We ran r2SCAN+U on strontium iron rhodium oxide (Sr3FeRhO6) (R-3c) and found that its site-resolved magnetic moment (Fe) is 3.96 Bohr magnetons, its site-resolved magnetic moment (Rh) is 0.06 Bohr magnetons and its site-resolved magnetic moment (O) is 0.11 Bohr magnetons.

We ran r2SCAN+rVV10 on ordered W0.5Mo0.5Te2 (P-6m2) and found that its mn* parallel to the (001) plane is 0.53 mₑ and its electron mass parallel to the c-axis is 0.59 mₑ.

We ran DFT-r2SCAN on AcCoSn2 (Cmcm) and found that its mean net atomic charge of Ac from Bader analysis is 1.64 e, its mean net atomic charge of Co from Bader analysis is -0.43 e and its mean net atomic charge of Sn from Bader analysis is -0.61 e.

We ran DFT-r2SCAN on LiTh2Ir4Si3 (P-4m2) and found that its dNN(Ir–Si) is 2.38 Å, its dNN(Li–Ir) is 2.50 Å and its dNN(Th–Ir) is 3.09 Å.